DFT results

A Mo interstitial defect in GaAs (1 × 10²⁰ neutral defects per cubic centimeter) was studied in PBEsol (partly with r2SCAN force constants) + T-matrix and Boltzmann transport (remark: the same calculation in r2SCAN missed its lab check; from a small supercell, whose images affect the defect strongly; the force constants are rough), where its lattice thermal conductivity at 300 K (free paths limited by boundaries to 20 nm) equals 4.18 W/(m K), its lattice thermal conductivity at 300 K (free paths limited by boundaries to 100 nm) equals 7.21 W/(m K) and its lattice thermal conductivity at 300 K (free paths limited by boundaries to 1000 nm) equals 11.9 W/(m K).
Interstitial As in wurtzite AlN in P63mc (charge -1, no free-carrier scattering, 1e20 defects/cm³) was studied in r2SCAN + T-matrix and Boltzmann transport (remark: this method missed its lab check on dopants that give free carriers; the defect's scattering is probably a little low; rough, as an atom is too loosely held to be harmonic), where its lattice thermal conductivity at 300 K (perpendicular to c) equals 64.1 W/(m K) and its lattice thermal conductivity at 300 K (along c) equals 78.2 W/(m K).
Sb on C's site in C in Fd-3m (charge +1, no free-carrier scattering) was studied in r2SCAN + T-matrix and Boltzmann transport (remark: this method missed its lab check on dopants that give free carriers), where its lattice thermal conductivity at 300 K (1e17 defects/cm³) equals 2310 W/(m K), its lattice thermal conductivity at 300 K (1e18 defects/cm³) equals 2120 W/(m K), its lattice thermal conductivity at 300 K (1e19 defects/cm³) equals 1420 W/(m K) and its lattice thermal conductivity at 300 K (1e20 defects/cm³) equals 457 W/(m K).
Within r2SCAN + T-matrix and Boltzmann transport, interstitial As in 3C-SiC in F-43m (charge +1, 2 unpaired electrons, no free-carrier scattering) (remark: this method missed its lab check on dopants that give free carriers; the defect's scattering is probably a little low; leaves out scattering by the defect's spin or reorientation; may not be converged in the phonon mesh; rough, as it's largely extrapolated to long waves) is found to have a lattice thermal conductivity at 300 K (1e21 defects/cm³) of 54.2 W/(m K).
Ga-site La in ZnInGaO4 in R3m (ordered model, q = 0, orientational average) was studied in PBEsol (partly with r2SCAN force constants) + T-matrix and Boltzmann transport (remark: the same calculation in r2SCAN missed its lab check; the real, disordered material conducts heat much less well), where its lattice thermal conductivity at 300 K (1e17 defects/cm³) equals 23.2 W/(m K), its lattice thermal conductivity at 300 K (1e18 defects/cm³) equals 23.1 W/(m K), its lattice thermal conductivity at 300 K (1e19 defects/cm³) equals 21.9 W/(m K), its lattice thermal conductivity at 300 K (1e20 defects/cm³) equals 17.5 W/(m K) and its lattice thermal conductivity at 300 K (1e21 defects/cm³) equals 10.2 W/(m K).
A B interstitial defect in InP (+1 charge state, 1 × 10²⁰ defects per cm³, excluding phonon scattering by free carriers) was studied in PBEsol (partly with r2SCAN force constants) + T-matrix and Boltzmann transport (remark: the same calculation in r2SCAN missed its lab check on dopants that give free carriers; the defect's scattering is probably a little low), where its lattice thermal conductivity at 300 K (free paths limited by boundaries to 20 nm) equals 3.33 W/(m K), its lattice thermal conductivity at 300 K (free paths limited by boundaries to 100 nm) equals 6.19 W/(m K) and its lattice thermal conductivity at 300 K (free paths limited by boundaries to 1000 nm) equals 10.3 W/(m K).
Ga-site Bi in GaN (uncharged defects, mean over crystal directions) was studied in PBEsol (partly with r2SCAN force constants) + T-matrix and Boltzmann transport (remark: the same calculation in r2SCAN missed its lab check; rough, as it's largely extrapolated to long waves), where its lattice thermal conductivity at 300 K (1e21 defects/cm³) equals 22.1 W/(m K).
In-site Ta in bixbyite In2O3 (+2 charge state on the C2 indium site, excluding phonon scattering by free carriers) was studied in r2SCAN + T-matrix and Boltzmann transport (remark: this method missed its lab check on dopants that give free carriers; the defect's scattering is probably a little low), where its lattice thermal conductivity at 300 K (1e17 defects/cm³) equals 13.4 W/(m K), its lattice thermal conductivity at 300 K (1e18 defects/cm³) equals 13.4 W/(m K), its lattice thermal conductivity at 300 K (1e19 defects/cm³) equals 13.3 W/(m K), its lattice thermal conductivity at 300 K (1e20 defects/cm³) equals 12.1 W/(m K) and its lattice thermal conductivity at 300 K (1e21 defects/cm³) equals 8.25 W/(m K).
Within r2SCAN + T-matrix and Boltzmann transport, interstitial Ni in zinc-blende AlAs in F-43m (neutral, 1e20 defects/cm³) (remark: this method missed its lab check) is found to have a lattice thermal conductivity at 300 K (free paths limited by boundaries to 20 nm) of 6.91 W/(m K), a lattice thermal conductivity at 300 K (free paths limited by boundaries to 100 nm) of 13.9 W/(m K) and a lattice thermal conductivity at 300 K (free paths limited by boundaries to 1000 nm) of 24.2 W/(m K).
B-site W in zinc-blende BP (-1 charge state, 1 × 10²⁰ defects per cm³, excluding phonon scattering by free carriers) was studied in PBEsol (partly with r2SCAN force constants) + T-matrix and Boltzmann transport (remark: the same calculation in r2SCAN missed its lab check on dopants that give free carriers; from a small supercell, whose images affect the defect strongly), where its lattice thermal conductivity at 300 K (with only the defect's mass change) equals 123 W/(m K) and its lattice thermal conductivity at 300 K (with only the defect's force-constant change) equals 213 W/(m K).
Within PBEsol (partly with r2SCAN force constants) + T-matrix and Boltzmann transport, a Li interstitial defect in beta-Si3N4 (charge state +1, free-carrier scattering neglected, defect concentration 1 × 10²⁰ cm⁻³, directionally averaged) (remark: the same calculation in r2SCAN missed its lab check on dopants that give free carriers; the defect's scattering is probably a little low; this method makes the pure crystal's conductivity far too high; rough, as an atom is too loosely held to be harmonic) is found to have a lattice thermal conductivity at 300 K (with only the defect's force-constant change, as if it had no mass) of 142 W/(m K).
Al-site In in alpha-Al2O3 in R-3c (isotropic average, with 1e20 neutral defects per cm³) was studied in r2SCAN + T-matrix and Boltzmann transport (remark: this method missed its lab check), where its lattice thermal conductivity at 300 K (with only the defect's mass change) equals 30.4 W/(m K) and its lattice thermal conductivity at 300 K (with only the defect's force-constant change) equals 35.8 W/(m K).